Calculated properties

1. GaAl2Cu6Mg3 (C2/m): PBEsol heat of formation -0.13 eV atom⁻¹
2. PbNb10Si (C2/m): BLYP (remark: doubtful: it includes the strain energy of another functional's geometry) heat of formation 0.09 eV atom⁻¹
3. Ga3BNSb3 (Cm): r²SCAN+SOC heat of formation 0.12 eV atom⁻¹
4. Al2BPAs2 (P3m1): MACE-MPA-0 (machine-learned potential) heat of formation -0.10 eV atom⁻¹
5. In4GaAs3Sb2 (R3m): rVV10 (remark: doubtful: it includes the strain energy of another functional's geometry) heat of formation -0.13 eV atom⁻¹
6. ZnCdTe2 (P-4m2): TM heat of formation -0.33 eV atom⁻¹
7. indium vanadate (F-43m): PBEsol heat of formation -1.95 eV atom⁻¹
8. TaRbSCl4 (C2): r²SCAN+D3(BJ) heat of formation -1.77 eV atom⁻¹
9. AuLaBaTe3 (Cmcm): MACE-MPA-0 (machine-learned potential) heat of formation -1.34 eV atom⁻¹
10. chalcopyrite zinc germanium arsenide (I-42d): mBEEF heat of formation -0.22 eV atom⁻¹; vs expt.: formation enthalpy = -73.2 kJ/mol
11. TiW2Sn (Ama2): r2SCAN heat of formation 0.02 eV atom⁻¹
12. Be2TeSe (Cmmm): r2SCAN heat of formation -0.61 eV atom⁻¹
13. Sr6Ag3AlSn2 (C2): r2SCAN heat of formation -0.40 eV atom⁻¹
14. Zn2Mg3S2SeTe2 (Cm): PBEsol+D3(BJ) heat of formation -0.84 eV atom⁻¹
15. RhNiAl2 (Cm): MACE-MPA-0 (machine-learned potential) heat of formation -0.75 eV atom⁻¹
16. GaIn5P4As2 (P1): r2SCAN heat of formation -0.39 eV atom⁻¹
17. BiTi2NaO6 (R3): MACE-MPA-0 (machine-learned potential) heat of formation -2.58 eV atom⁻¹
18. AlB5Sb5As (Pm): HSE06 heat of formation 0.23 eV atom⁻¹
19. Sc2TeS2 (Cc): r2SCAN heat of formation -1.87 eV atom⁻¹
20. CdGaSbS (R3m): PBEsol heat of formation -0.37 eV atom⁻¹
21. Ti8In (I4/mmm): TM heat of formation -0.07 eV atom⁻¹
22. CoAs2O6 (P-31m): r²SCAN+rVV10 (remark: not the ground state) heat of formation -1.38 eV atom⁻¹
23. Au2ScYGe2 (P3m1): AM05 heat of formation -0.82 eV atom⁻¹
24. InLaAg2 (Fm-3m): SCAN+rVV10 heat of formation -0.43 eV atom⁻¹